crystal & symmetry & case & functional & volume [Å³/atom] \\
\hline
niobium tungsten oxide (Nb3WO8) & Cmmm & - & r2SCAN meta-GGA & 11.6 \\
iron titanium sulfide (FeTi2S4) & C2/m & - & DFT (PBEsol) & 14.7 \\
Ag6TeSe5 & P3m1 & -1.5% uniaxial deformation along [0001] & DFT (PBEsol) & 24.7 \\
ThCr2Si2-type BaPd2As2 & I4/mmm & - & RPBE & 22.6 \\